Computed values

compound & space group & system & method & remark & formation energy [eV] \\
\hline
Nb1 O6 Pb2 Sc1 & Amm2, no. 38 & neutral copper interstitial (Cu$_{i}$), 30-site supercell, all Δμ = 0 relative to the elemental phases & DFT (PBE) & doubtful: it includes the strain energy of another functional's geometry & 3.33 \\
rock salt MgS & - & neutral sulfur monovacancy (VS), S-rich limit, 32-atom supercell & PBE+D3 & - & 4.47 \\